Computed values

Q: What does HSE06 give for Ca substituting for Ga adjacent to Al substituting for Ga (Ca_Ga–Al_Ga) in hexagonal GaN (charge 0, spin 1/2, about C1 symmetry, nucleus: Ga with 4 N at 1.92 to 1.96 Å, 1.96 Å from the atom with the most spin) (remark: the isotropic part lacks core polarization)?
A: The isotropic ⁶⁹Ga hyperfine coupling a is -97.4 MHz and the axial ⁶⁹Ga hyperfine coupling b (A∥ = a + 2b) is 1.35 MHz.

Task: estimate the DD-PBE0 on HSE06 geometries result for a Ga-on-As antisite adjacent to C substituting for As (Ga_As–C_As) in zinc-blende GaAs (charge 0, spin 1/2, about Cs symmetry, nucleus: Ga with 1 Ga at 2.38 Å and 3 As at 2.45 to 2.47 Å, 2.38 Å from the atom with the most spin) (remark: probably depends on the cell's size; rough, as it's sensitive to the k-mesh; the isotropic part lacks core polarization).
Answer: isotropic ⁶⁹Ga hyperfine coupling a -55.2 MHz and axial ⁶⁹Ga hyperfine coupling b (A∥ = a + 2b) -0.91 MHz